Simulation summary

Zr4IrAl (space group I422, no. 97) | r2SCAN | Bader volume averaged over Zr sites: 18.9 Å^3 | Bader volume averaged over Ir sites: 28.8 Å^3 | Bader volume averaged over Al sites: 17.5 Å^3
PdPt3Cu6 (space group P21/m, no. 11) | r2SCAN | Bader volume averaged over Pd sites: 15.7 Å^3 | Bader volume averaged over Pt sites: 17.0 Å^3 | Bader volume averaged over Cu sites: 10.7 Å^3
Rb2Y2SeS3 (space group P3m1, no. 156) | r²SCAN+rVV10 | Bader volume averaged over Rb sites: 27.5 Å^3 | Bader volume averaged over Y sites: 14.8 Å^3 | Bader volume averaged over Se sites: 36.6 Å^3 | Bader volume averaged over S sites: 33.4 Å^3
K3NiF6 (space group I4/m, no. 87) | r²SCAN+U | Bader volume averaged over K sites: 19.3 Å^3 | Bader volume averaged over Ni sites: 7.0 Å^3 | Bader volume averaged over F sites: 15.2 Å^3
Sr2NiIrAl4 (space group Amm2, no. 38) | r2SCAN | Bader volume averaged over Sr sites: 20.4 Å^3 | Bader volume averaged over Ni sites: 29.4 Å^3 | Bader volume averaged over Ir sites: 40.7 Å^3 | Bader volume averaged over Al sites: 15.3 Å^3
Ba5Bi2AsO (space group Cmc21) | r²SCAN+rVV10 | Bader volume averaged over Ba sites: 32.6 Å^3 | Bader volume averaged over Bi sites: 62.4 Å^3 | Bader volume averaged over As sites: 47.8 Å^3 | Bader volume averaged over O sites: 19.7 Å^3
LaNiPtAl2 (space group P4/nmm, no. 129) | r2SCAN | Bader volume averaged over La sites: 21.2 Å^3 | Bader volume averaged over Ni sites: 20.9 Å^3 | Bader volume averaged over Pt sites: 34.2 Å^3 | Bader volume averaged over Al sites: 8.4 Å^3
type-I clathrate Ge19P4Br4 | r2SCAN | Bader volume averaged over Ge sites: 19.0 Å^3 | Bader volume averaged over P sites: 21.7 Å^3 | Bader volume averaged over Br sites: 31.2 Å^3
WRh2Cu (space group Pmmn, no. 59) | r2SCAN | Bader volume averaged over W sites: 13.5 Å^3 | Bader volume averaged over Rh sites: 15.1 Å^3 | Bader volume averaged over Cu sites: 10.7 Å^3
SmCoGa4 (space group Cmcm) | r2SCAN | Bader volume averaged over Sm sites: 18.4 Å^3 | Bader volume averaged over Co sites: 14.3 Å^3 | Bader volume averaged over Ga sites: 17.5 Å^3
K2Co(HPO3)2·2H2O (space group C2/m) | r²SCAN+U | Bader volume averaged over K sites: 19.6 Å^3 | Bader volume averaged over Co sites: 9.3 Å^3 | Bader volume averaged over H sites: 5.1 Å^3 | Bader volume averaged over P sites: 3.7 Å^3 | Bader volume averaged over O sites: 16.7 Å^3
Ba6InGe2 (space group Immm, no. 71) | r2SCAN | Bader volume averaged over Ba sites: 37.6 Å^3 | Bader volume averaged over In sites: 66.6 Å^3 | Bader volume averaged over Ge sites: 43.4 Å^3
Cs2NaZrOF5 (space group I4mm, no. 107) | r2SCAN | Bader volume averaged over Cs sites: 31.9 Å^3 | Bader volume averaged over Na sites: 8.8 Å^3 | Bader volume averaged over Zr sites: 10.2 Å^3 | Bader volume averaged over O sites: 17.5 Å^3 | Bader volume averaged over F sites: 15.7 Å^3
Ag6MgF8 (space group R-3) | r2SCAN | Bader volume averaged over Ag sites: 17.1 Å^3 | Bader volume averaged over Mg sites: 4.4 Å^3 | Bader volume averaged over F sites: 12.0 Å^3
TaNbMn (space group I4mm) | r2SCAN | Bader volume averaged over Ta sites: 16.7 Å^3 | Bader volume averaged over Nb sites: 15.5 Å^3 | Bader volume averaged over Mn sites: 14.4 Å^3
LaCrMoO6 (space group P-31c) | r²SCAN+U | Bader volume averaged over La sites: 19.1 Å^3 | Bader volume averaged over Cr sites: 7.6 Å^3 | Bader volume averaged over Mo sites: 8.3 Å^3 | Bader volume averaged over O sites: 13.9 Å^3
Ta2Pd5Pt5 (space group C2/m, no. 12) | r2SCAN | Bader volume averaged over Ta sites: 11.9 Å^3 | Bader volume averaged over Pd sites: 14.9 Å^3 | Bader volume averaged over Pt sites: 17.1 Å^3
BaRhSn2Ge (space group I4mm) | r2SCAN | Bader volume averaged over Ba sites: 25.9 Å^3 | Bader volume averaged over Rh sites: 23.4 Å^3 | Bader volume averaged over Sn sites: 25.1 Å^3 | Bader volume averaged over Ge sites: 24.3 Å^3
PuI4 (space group P-1, no. 2) | r²SCAN+rVV10 | Bader volume averaged over Pu sites: 21.3 Å^3 | Bader volume averaged over I sites: 46.4 Å^3
YAg2SnSe4 (space group P2/m, no. 10) | r2SCAN | Bader volume averaged over Ag sites: 19.6 Å^3 | Bader volume averaged over Y sites: 15.2 Å^3 | Bader volume averaged over Sn sites: 20.4 Å^3 | Bader volume averaged over Se sites: 28.6 Å^3
C15H10BBrF2N2 (space group P-1) | r²SCAN+rVV10 | Bader volume averaged over C sites: 10.5 Å^3 | Bader volume averaged over H sites: 6.1 Å^3 | Bader volume averaged over B sites: 1.2 Å^3 | Bader volume averaged over N sites: 12.3 Å^3 | Bader volume averaged over Br sites: 38.8 Å^3 | Bader volume averaged over F sites: 16.4 Å^3
HoZnPO (space group R-3m) | r2SCAN | Bader volume averaged over Ho sites: 14.1 Å^3 | Bader volume averaged over Zn sites: 12.8 Å^3 | Bader volume averaged over P sites: 23.7 Å^3 | Bader volume averaged over O sites: 14.0 Å^3
ScTi2Fe9 (space group R-3m) | r2SCAN | Bader volume averaged over Sc sites: 10.9 Å^3 | Bader volume averaged over Ti sites: 11.2 Å^3 | Bader volume averaged over Fe sites: 14.3 Å^3
LaMg3Ag2 (space group P6/mmm) | r2SCAN | Bader volume averaged over La sites: 27.7 Å^3 | Bader volume averaged over Mg sites: 10.9 Å^3 | Bader volume averaged over Ag sites: 39.3 Å^3
Ba5Pd2Au (space group I4/mcm, no. 140) | r2SCAN | Bader volume averaged over Ba sites: 33.9 Å^3 | Bader volume averaged over Pd sites: 35.0 Å^3 | Bader volume averaged over Au sites: 50.0 Å^3
Hf6GeAs3P2 (space group C2/m, no. 12) | r2SCAN | Bader volume averaged over Hf sites: 13.9 Å^3 | Bader volume averaged over Ge sites: 24.2 Å^3 | Bader volume averaged over As sites: 25.4 Å^3 | Bader volume averaged over P sites: 22.7 Å^3
GdNi5 (space group P6/mmm, no. 191) | r2SCAN | Bader volume averaged over Gd sites: 15.9 Å^3 | Bader volume averaged over Ni sites: 12.8 Å^3
HoCo2In (space group Pmma, no. 51) | r2SCAN | Bader volume averaged over Ho sites: 16.9 Å^3 | Bader volume averaged over Co sites: 14.2 Å^3 | Bader volume averaged over In sites: 26.0 Å^3
Ta4NbW4 (space group I4/mmm, no. 139) | r2SCAN | Bader volume averaged over Ta sites: 16.0 Å^3 | Bader volume averaged over Nb sites: 15.8 Å^3 | Bader volume averaged over W sites: 18.1 Å^3
Hf4PdZn (space group Cmmm) | r2SCAN | Bader volume averaged over Hf sites: 17.8 Å^3 | Bader volume averaged over Pd sites: 23.5 Å^3 | Bader volume averaged over Zn sites: 19.2 Å^3
Zr3Fe4Si4 (space group Immm) | r2SCAN | Bader volume averaged over Zr sites: 13.7 Å^3 | Bader volume averaged over Fe sites: 13.0 Å^3 | Bader volume averaged over Si sites: 17.3 Å^3
MnGa (space group R-3m, no. 166) | r2SCAN | Bader volume averaged over Mn sites: 12.8 Å^3 | Bader volume averaged over Ga sites: 16.3 Å^3